{"compound": "TaTiSr2O6", "space_group": "No. 225", "system": "neutral strontium vacancy, simulation box of 30 atoms", "method": "BEEF-vdW", "density of states within about 0.4 eV of the Fermi level [states/eV per atom]": 0.179}
{"compound": "La4Ba2Sb3O2", "space_group": "No. 139", "method": "r²SCAN+D3(BJ)", "density of states within about 0.4 eV of the Fermi level [states/eV per atom]": 0.419}
{"compound": "Zr2Ni2Ag", "space_group": "P4/mbm", "method": "r²SCAN-L", "density of states within about 0.4 eV of the Fermi level [states/eV per atom]": 0.765}
{"compound": "hexagonal ZrP", "space_group": "No. 194", "method": "rSCAN", "density of states within about 0.4 eV of the Fermi level [states/eV per atom]": 0.312}
{"compound": "YLa4Mg3", "space_group": "No. 123", "method": "r²SCAN", "density of states within about 0.4 eV of the Fermi level [states/eV per atom]": 1.151}
{"compound": "AuMn2Zr3", "space_group": "No. 123", "method": "AM05", "density of states within about 0.4 eV of the Fermi level [states/eV per atom]": 0.937}
{"compound": "NbSe2", "space_group": "P63/mmc", "method": "HSE06+D3(BJ)", "remark": "doubtful: the cell's symmetry or starting geometry may have kept it from a lower structure", "density of states within about 0.4 eV of the Fermi level [states/eV per atom]": 0.491}
{"compound": "FeTiZr3Hf2Se2", "space_group": "No. 8", "method": "HSEsol", "density of states within about 0.4 eV of the Fermi level [states/eV per atom]": 0.488}
{"compound": "Ru3WTa4", "space_group": "No. 139", "system": "neutral ruthenium vacancy (14-fold site), simulation box of 32 atoms", "method": "r²SCAN+D3(BJ)+SOC", "density of states within about 0.4 eV of the Fermi level [states/eV per atom]": 0.680}
{"compound": "Pt7Cu", "space_group": "Fm-3m", "method": "LDA", "density of states within about 0.4 eV of the Fermi level [states/eV per atom]": 1.133}
{"compound": "Ni2MgSbO6", "space_group": "No. 146", "system": "copper substitutional on nickel (site 2 of 2), 1/8 substitution", "method": "r²SCAN", "remark": "doubtful", "density of states within about 0.4 eV of the Fermi level [states/eV per atom]": 0.184, "spin polarisation near the Fermi level [%]": 97.47, "net spin moment of the cell [μB]": 9, "largest spin moment on one atom [μB]": 1.444}
{"compound": "TaHfCa2N4", "space_group": "No. 10", "system": "carbon substitutional on nitrogen (next to 3 Ca, 2 Hf and 1 Ta), 1/16 substitution", "method": "HSE06", "density of states within about 0.4 eV of the Fermi level [states/eV per atom]": 0.145}
{"compound": "ScSe", "space_group": "No. 194", "method": "r²SCAN", "density of states within about 0.4 eV of the Fermi level [states/eV per atom]": 0.623}
{"compound": "1T-TaS2", "space_group": "P-3m1", "method": "r²SCAN+D3(BJ)", "remark": "doubtful: the cell's symmetry or starting geometry may have kept it from a lower structure", "density of states within about 0.4 eV of the Fermi level [states/eV per atom]": 0.459}
{"compound": "B2 AlPd", "space_group": "No. 221", "system": "gold substitutional on palladium, 1/16 substitution", "method": "MS0", "density of states within about 0.4 eV of the Fermi level [states/eV per atom]": 0.319}
{"compound": "HfTa2NbC4", "space_group": "Pmm2", "system": "neutral Hf vacancy, 32-atom cell", "method": "r²SCAN+SOC", "density of states within about 0.4 eV of the Fermi level [states/eV per atom]": 0.266}
{"compound": "Mo2NbTiN4", "space_group": "No. 187", "method": "HSE06", "density of states within about 0.4 eV of the Fermi level [states/eV per atom]": 0.290}
{"compound": "VTi4ZrN6", "space_group": "No. 1", "method": "r²SCAN+SOC", "density of states within about 0.4 eV of the Fermi level [states/eV per atom]": 0.431}
{"compound": "CuAu3Ba2", "space_group": "No. 69", "system": "neutral copper vacancy, simulation box of 36 atoms", "method": "GGA-PBEsol", "density of states within about 0.4 eV of the Fermi level [states/eV per atom]": 0.390}
{"compound": "Zn3Sr", "space_group": "No. 12", "system": "aluminum substitutional on zinc (site 3 of 3), 1/27 substitution", "method": "HSE06", "density of states within about 0.4 eV of the Fermi level [states/eV per atom]": 0.417}
{"compound": "CdPd5P", "space_group": "No. 123", "method": "GGA-PBEsol", "density of states within about 0.4 eV of the Fermi level [states/eV per atom]": 0.422}
{"compound": "Ta2AuAl", "space_group": "P4/mmm", "system": "Hg substituting for Al, 1 in 8", "method": "r²SCAN-L", "density of states within about 0.4 eV of the Fermi level [states/eV per atom]": 0.566}
{"compound": "Cu3Ni2Ru2", "space_group": "No. 160", "system": "silver substitutional on ruthenium (next to 6 Cu and 6 Ru), with 12.5% silver", "method": "r²SCAN+SOC", "density of states within about 0.4 eV of the Fermi level [states/eV per atom]": 0.907}
{"compound": "V2Zr3Ge3", "space_group": "No. 193", "method": "LDA", "density of states within about 0.4 eV of the Fermi level [states/eV per atom]": 0.680}
{"compound": "HfW2TiO8", "space_group": "Imm2", "system": "neutral Hf-on-W antisite (site 1 of 2), 36-atom cell", "method": "PBEsol+U", "density of states within about 0.4 eV of the Fermi level [states/eV per atom]": 0.312}
{"compound": "TiS", "space_group": "No. 194", "system": "iron substitutional on titanium, 1/18 substitution", "method": "r²SCAN", "remark": "doubtful: the cells may be in different spin or electronic states, so their differences needn't come from the stated change", "density of states within about 0.4 eV of the Fermi level [states/eV per atom]": 0.577, "net spin moment of the cell [μB]": 4.417}
{"compound": "In2Te", "space_group": "No. 164", "system": "iodine substitutional on tellurium, 1/9 substitution", "method": "MS-PBEl", "remark": "doubtful", "density of states within about 0.4 eV of the Fermi level [states/eV per atom]": 0.289}
{"compound": "Al4ZnNi", "space_group": "No. 70", "method": "r²SCAN", "density of states within about 0.4 eV of the Fermi level [states/eV per atom]": 0.288}
{"compound": "Al7Ti3", "space_group": "No. 2", "system": "indium substitutional on aluminum (site 3 of 4), 1/21 substitution", "method": "r²SCAN+SOC", "density of states within about 0.4 eV of the Fermi level [states/eV per atom]": 0.441}
{"compound": "SrTa3O6", "space_group": "R3m", "system": "Ba substituting for Sr, 1 in 5", "method": "GGA-PBEsol", "density of states within about 0.4 eV of the Fermi level [states/eV per atom]": 0.395}
{"compound": "In2Pt9W", "space_group": "No. 123", "system": "neutral indium vacancy, simulation box of 24 atoms", "method": "HSE06", "density of states within about 0.4 eV of the Fermi level [states/eV per atom]": 0.475}
{"compound": "NbSn2S3Se3", "space_group": "P3m1", "system": "Cl substituting for Se (site 1 of 3), 1 in 12", "method": "optB88-vdW", "remark": "doubtful: the average over energy may be far from the value at the Fermi level itself, and can even change the other way", "density of states within about 0.4 eV of the Fermi level [states/eV per atom]": 0.236}